DFT results

r²SCAN+rVV10 run on low-cristobalite SiO2(101) (single-silanol coverage: 4.9 nm⁻²), band of the O-H stretch of OH bonded to Hf (the highest in wavenumber of 3 such; one mode per cell) at the reacting site after the step O-HfCl(OH)2* + H2O → O-Hf(OH)3* + HCl (earlier: HfCl4 binds at O-H and loses Cl as HCl, then H2O replaces the grafted group's Cl with OH, releasing HCl (twice)), 1.6 nm² surface cell (remark: not checked against measurements; the product may have lower forms) finished: infrared intensity (per cell, field normal to the surface) = 100 km/mol
transition-state theory with Eckart tunneling on ωB97M-V//ωB97X-D3(BJ) run on SiCl(OH)3 + H2O → Si(OH)4 + HCl (gas-phase protonolysis) (remark: this method missed its lab check on rates; part of the path wasn't followed, so the barrier may be higher) finished: log10 of the rate constant in cm³ molecule⁻¹ s⁻¹ (100 °C, high-pressure limit) = -21.4, log10 of the rate constant in cm³ molecule⁻¹ s⁻¹ (200 °C, high-pressure limit) = -19.9, log10 of the rate constant in cm³ molecule⁻¹ s⁻¹ (300 °C, high-pressure limit) = -18.9, log10 of the rate constant in cm³ molecule⁻¹ s⁻¹ (400 °C, high-pressure limit) = -18.2
ωB97X-D3(BJ) run on Si(CH3)3(OCH3) + CH3OH → Si(CH3)2(OCH3)2 + CH4 protolysis transition state in the gas phase, reaction path with spin multiplicity 1 finished: magnitude of the imaginary frequency = 856 cm-1, total Hirshfeld charge on the first reactant's atoms = -0.14 e
PBEsol run on Si0.5Ge0.5(100)-(2×1), with one H on each dimer atom, band of the antisymmetric C-H stretch of CH3 bonded to N (mixed with the antisymmetric C-H stretch of CH3 bonded to C; the higher in wavenumber of 2 such; one mode per cell) at the reacting site after the step Si-H* + Hf(NEtMe)4 → Si-Hf(NEtMe)3* + HNEtMe, 1.2 nm² cell (remark: not checked against measurements; one random arrangement of the alloy; the product may have lower forms; rough, from few k-points) finished: infrared intensity (per cell, summed over both in-plane directions) = 21 km/mol